strontium silver arsenide (SrAgAs) [P63/mmc, hexagonal] by revPBE+D3(BJ) (remark: doubtful: it includes the strain energy of another functional's geometry) -> formation energy -0.7 eV per atom
Zn3CdSe2STe [Pmm2] by PET-MAD-S 1.6 (machine-learned potential) -> formation energy -0.8 eV per atom
K4Na4AsPCl2 [Pm, monoclinic] by PET-OMat-S (machine-learned potential) -> formation energy -0.9 eV per atom
Zn8Se2TeS5 [Pm, monoclinic] by PBE -> formation energy -0.7 eV per atom
yttrium indium gallium nitride (YIn2GaN4) [Cm, monoclinic] by r2SCAN -> formation energy -0.6 eV per atom
In3Ga3AsP5 [Cm] by MACE-MPA-0 (machine-learned potential) -> formation energy -0.3 eV per atom
HfVSe2Te2 [Pm] by PET-OMat-S (machine-learned potential) (remark: doubtful: it includes the strain energy of another functional's geometry) -> formation energy -0.7 eV per atom
GeSiO4 [P-421m, tetragonal] by PBEsol -> formation energy -2.3 eV per atom
La2Pd2Pt2Ga3Al3 [P-3m1, trigonal] by PW91 (remark: doubtful: it includes the strain energy of another functional's geometry) -> formation energy -0.9 eV per atom
yttrium gallium aluminum nitride (YGa2AlN4) [Pm, monoclinic] by PBE (remark: doubtful: it includes the strain energy of another functional's geometry) -> formation energy -1.0 eV per atom
Bi2Sb4Se3Te6 [C2/m], sheet, 1 layer by PET-OMAD-S (machine-learned potential) (remark: doubtful: it includes the strain energy of another functional's geometry) -> formation energy -0.2 eV per atom
In2GaTe2Se [P3m1, trigonal] by PET-OMAD-S (machine-learned potential) -> formation energy -0.3 eV per atom
ruthenium iridium nickel silicide (RuIrNiSi6) [Imm2, orthorhombic] by MACE-MPA-0 (machine-learned potential) -> formation energy -0.4 eV per atom
Si12C10SnGe [Amm2, orthorhombic] by PBE (remark: doubtful: it includes the strain energy of another functional's geometry) -> formation energy 0.1 eV per atom
hafnium zirconium nitride (Hf4ZrN5) [Immm, orthorhombic] by PBEsol (remark: doubtful: it includes the strain energy of another functional's geometry) -> formation energy -2.0 eV per atom
hafnium tantalum selenide (HfTaSe4) [P2/m, monoclinic] by optB88-vdW (remark: doubtful: it includes the strain energy of another functional's geometry) -> formation energy -1.1 eV per atom